compound & case & theory & remark & reaction threshold energy from thermochemistry at 0 K [eV] \\
\hline
gas-phase dissociative ionization e⁻ + SiPh → Si + Ph⁺ + 2 e⁻ & - & B2GP-PLYP-D3(BJ)//ωB97X-D3(BJ) & not checked against measurements & 11.76 \\
H atom loss on electron ionization of gaseous CF$_3$CH$_2$ leaving a rearranged CF$_3$CH⁺ cation and 2 free electrons & parent molecule: 2,2,2-trifluoroethyl radical & B2GP-PLYP-D3(BJ)//ωB97X-D3(BJ) & not checked against measurements & 12.40 \\
electron-induced cleavage of a free C$_6$F$_{12}$O molecule into neutral CF$_3$CFC(O)CF$_2$CF$_3$, the CF$_3$⁺ fragment ion and 2 outgoing electrons & parent molecule: perfluoro(2-methyl-3-pentanone) & ωB97M-V//ωB97X-D3(BJ) & - & 12.34 \\
gas-phase negative ion formation via e⁻ + TaOCl$_2$ → TaOCl⁻ + Cl & - & CCSD(T)//ωB97X-D3(BJ) & not checked against measurements & 3.30 \\
gas-phase ion-pair formation e⁻ + InEt2 → InEt⁺ + C2H5⁻ + e⁻ & - & ωB97M-V//ωB97X-D3(BJ) & not checked against measurements & 8.13 \\
dissociative electron attachment to gas-phase CF$_2$Cl yielding F⁻ and CFCl & - & B2GP-PLYP-D3(BJ)//ωB97X-D3(BJ) & not checked against measurements & 0.65 \\
electron-induced cleavage of a free Co(SiH$_3$)(CO) molecule into neutral Co(SiH$_3$), the CO⁺ fragment ion and 2 outgoing electrons & - & r2SCAN-D4//ωB97X-D3(BJ) & not checked against measurements & 15.55 \\
ion-pair production in the gas phase (e + NFBr → NF⁺ + Br⁻ + e) & - & PBE0-D3(BJ)//ωB97X-D3(BJ) & not checked against measurements & 10.66 \\